Computed values

rev-vdW-DF2 predicts that CH₃NC(CH₂)NCH₃(ads) → CH₃NC(CH₂)NCH₂(ads) + H(ads) on the Ru(101̄1) surface (remark: this method missed its lab check) has an activation energy (E_a) relative to the adsorbed reactant state of 0.60 eV.

PBEsol gives zinc and niobium co-doped GaN, rocksalt phase, at 25% and 12.5% of the cation sites, respectively (stress-free, one quasi-random Ga30Zn12Nb6N48 cell) (remark: not checked against measurements) a cell parameter a of 4.286 Å.

LAK on r²SCAN geometries predicts that a Zn atom (bonded to 5 O; 3.92 Å from the defect) at an O vacancy holding two H (charge 0; as two H on metals; the missing O was bonded to 3 In; nearest metals In at 2.0 Å, In at 2.2 Å, In at 2.5 Å, Zn at 2.6 Å and In at 3.6 Å) in amorphous In-Ga-Zn oxide (In:Ga:Zn = 3:1:1) (remark: such values missed their lab check; a learned potential made the glass) has a ⁶⁷Zn quadrupole coupling C_Q (eQV_zz/h) of 27.2 MHz.

r²SCAN+rVV10 predicts that the reaction O-H* + MoO2Br2 → O-MoOBr2(OH)* on amorphous HfO₂ with 6.7 OH per 100 Å² of surface (1.19 nm² cell) (remark: one patch of a glass that a learned potential made) has a d_TS(H–O) of the bond formed in the reaction of 1.16 Å, a d_TS(Mo–O) of the bond formed in the reaction of 1.83 Å, an O–H separation at the saddle point for the bond that breaks of 1.25 Å and a lower bound for the imaginary normal-mode frequency of the first-order saddle point of 394 cm^-1.

r²SCAN with semicore states gives an In atom (bonded to 6 O at 2.10 to 2.56 Å) in a-InGaZnO₄ model prepared by cooling at 270 K/ps (defect-free, quenched sample 1) (remark: such values missed their lab check, which had only other elements; a learned potential made the glass) a ¹¹⁵In quadrupolar coupling constant C_Q of 201 MHz.

PBEsol (partly with r²SCAN force constants) + T-matrix and Boltzmann transport predicts that interstitial Mo in wurtzite AlN in P63mc (neutral, 1e20 defects/cm³, averaged over directions) (remark: the same calculation in r2SCAN missed its lab check; from a small supercell, whose images affect the defect strongly) has a phonon thermal conductivity k_ph at 300 K for a Casimir length of 20 nm of 23.6 W m⁻¹ K⁻¹, a phonon thermal conductivity k_ph at 300 K for a Casimir length of 100 nm of 44.1 W m⁻¹ K⁻¹ and a phonon thermal conductivity k_ph at 300 K for a Casimir length of 1000 nm of 70.9 W m⁻¹ K⁻¹.

HSE06 ΔSCF gives an N atom (bonded to 1 H at 1.01 Å and 2 Si at 1.69 Å; 1.5 Å into the amorphous Si3N4 from the interface) in a stack of Si₃N₄-on-GaN heterostructure with (11̄00) substrate orientation (remark: atoms' shifts narrowly missed their lab check; one small model of the interface; includes this model's interface dipole) a N 1s chemical shift from the average binding energy in the bulk-like region of the GaN of -0.22 eV.

DD-RSH-CAM predicts that a zirconium substitutional on magnesium in magnesium oxide (MgO) (remark: less sure for a partly filled d or f shell; the host's gap may be too wide) has a charge-state transition level (+/2+) referenced to the VBM of 6.24 eV, a charge-state transition level (+/2+) under the CBM of 2.28 eV, a charge-state transition level (0/+) referenced to the VBM of 7.27 eV, a charge-state transition level (0/+) under the CBM of 1.26 eV, a charge-state transition level (-/0) referenced to the VBM of 8.18 eV and a charge-state transition level (-/0) under the CBM of 0.35 eV.

r2SCAN predicts that an O atom (bonded to 1 In and 2 Ga; 2.58 Å from the defect) at an O vacancy (charge 0; the missing O was bonded to 2 In and 1 Ga; nearest metals In at 2.2 Å, In at 2.3 Å, Ga at 2.9 Å, In at 3.0 Å and Zn at 3.4 Å) in amorphous In-Ga-Zn oxide (In:Ga:Zn = 2:3:1) (remark: such values missed their lab check; a learned potential made the glass; it may ionize in a larger cell) has a NQCC C_Q for ¹⁷O of 5.64 MHz and an asymmetry parameter of the nuclear quadrupole interaction of 0.19.

LAK on r²SCAN geometries gives a Zn atom (bonded to 4 O at 1.93 to 2.04 Å) in amorphous Ga-Zn oxide (Ga:Zn = 1:1) (defect-free, quenched sample 1) (remark: such values missed their lab check; a learned potential made the glass) a ⁶⁷Zn quadrupole coupling C_Q (eQV_zz/h) of 16.4 MHz.

rev-vdW-DF2//PBE0-D3(BJ) gives the gas-phase reaction Al(dmap)Cl2 → AlHCl2 + CH3N(CH3)CH2C(CH3)O (dmap: 1-dimethylamino-2-propoxide) (remark: the same calculation in ωB97M-V missed its lab check on main-group barriers; the saddle lies below the separated products) a ΔH‡ at 298 K for one step of 220.6 kJ/mol.

r2SCAN gives an O atom (bonded to 2 In and 1 Zn; to 2 In and 2 Zn without the defect; 1.67 Å from the defect) at interstitial H (charge +1; as a hydroxyl; nearest metals Zn at 2.4 Å, Zn at 2.5 Å, Zn at 2.6 Å, In at 2.7 Å and Zn at 2.8 Å) in In-Zn-O in the amorphous phase (In:Zn at. ratio 1:3) (remark: such values missed their lab check; a learned potential made the glass; includes a lasting rearrangement of the glass) a NQCC C_Q for ¹⁷O of -3.20 MHz and an asymmetry parameter of the nuclear quadrupole interaction of 0.57.